DFT results

Q: What does HSE06@PBE give for antifluorite lithium telluride (-4.5% strain along [001], no Poisson relaxation)?
A: The calculated direct band gap is 4.134 eV.

Q: What does HSE06@PBE give for HfZr3O8 in #21?
A: The calculated direct band gap is 6.098 eV.

Q: What does PBE0 give for barium dititanate in #5 (-2.4% equibiaxial strain in (100))?
A: The calculated direct band gap is 4.754 eV.

Q: What does GLLB-SC give for HfSn3O8 in #10 (+2.4% (001) biaxial strain, out-of-plane dimension fixed)?
A: The calculated direct band gap is 3.216 eV.